Computed values

1. HfB12 in Fm-3m: r2SCAN meta-GGA mean Bader charge on hafnium atoms 2.08 e, mean Bader charge on boron atoms -0.17 e
2. V-Mn-Ru compound V5MnRu6 in Cmmm: r2SCAN meta-GGA net magnetization 0.6 μB/atom
3. K2CdSnBr6 (potassium cadmium tin bromide) in R3: HSE06 hybrid DFT theoretical Eg 2.5 eV
4. SmPd2Ga in Pnma: r2SCAN meta-GGA D(EF) 0.48 per eV per atom
5. La7Pt2Au2 in Imm2: r2SCAN meta-GGA d ln μ/d ln V of the magnetic moment μ 2.57, bulk modulus 47.7 GPa
6. BaSrNiWO6 in F-43m: r2SCAN+U EFG Vzz (W) -0.101 ×10²¹ V/m², asymmetry parameter of the electric field gradient at W 0.00, EFG Vzz (O) 3.28 ×10²¹ V/m², asymmetry parameter of the electric field gradient at O 0.27, size of the O NMR quadrupolar coupling CQ 2.03 MHz, O NQR frequency ν_NQR (highest line) 0.601 MHz
7. CsScUS5 in Cmcm: HSE06 hybrid DFT theoretical direct band gap 2.43 eV
8. Sr-Pd-Ga compound SrPd6Ga12 in R-3m: r2SCAN meta-GGA CIELAB lightness L* 84, a* (CIELAB colour) 1, b* value -2, chroma in the CIE L*a*b* colour space 2